DFT results

DFT-PBEsol run on rhombohedral GeSi3 (space group R3m, #160), -0.8% biaxial strain in the (0001) plane finished: volume = 20.4 Å³/atom
r2SCAN+SOC run on rhombohedral Y2PtTe (space group R3m, #160) finished: density of states within about 0.2 eV of the Fermi level = 0.304 states/eV per atom, mean Fermi velocity = 3.265 10⁵ m/s
DFT (LDA) run on trigonal YAgSe2 (space group P-3m1, #164) finished: volume = 22.1 Å³/atom
PET-OMat-S (machine-learned potential) run on orthorhombic TaNbP2 (space group Pmm2, #25) finished: lowest optical phonon at the zone centre (negative if imaginary) = 78.78 cm⁻¹
PET-OMat-S+D3(BJ) (machine-learned potential) run on rhombohedral Na3Ag3SbAs (space group R3m, #160) finished: shear modulus (Hill average) = 11.67 GPa, Young's modulus (Hill average) = 31.41 GPa, highest zone-centre vibration of the computed cell = 246.7 cm⁻¹, energy of mixing from Na3Ag3Sb2 and Na3Ag3As2 in the R-3m structure = 3.992 meV/atom, Poisson's ratio (Hill average) = 0.345, longitudinal speed of sound in a polycrystal = 3.072 km/s
AM05 run on rhombohedral CaPdBi2O6 (space group R3, #146) (remark: doubtful: it includes the strain energy of another functional's geometry) finished: formation energy = -1.27 eV/atom
HSE06+D3(BJ) run on orthorhombic SiTe2 (silicon ditelluride) (space group Ibam, #72), +1.5% biaxial strain in the (001) plane finished: computed band gap = 0.43 eV
DFT-HSE06 run on tetragonal Sr3PbSe4 (space group P4/mmm, #123), -1% biaxial strain in the (001) plane finished: computed smallest direct gap = 1.706 eV